* MnPd2Sb (space group Pm-3m): PBE energy per atom referenced to the Fm-3m atomic arrangement 50.71 meV/atom, Poisson's ratio (Voigt–Reuss–Hill average) 0.407
* barium scandium niobium oxide Ba2ScNbO6 (space group P4/mmm, #123), P4/mmm atomic arrangement with 33% mixed pairs: PBEsol energy per atom referenced to the Fm-3m atomic arrangement 54.53 meV/atom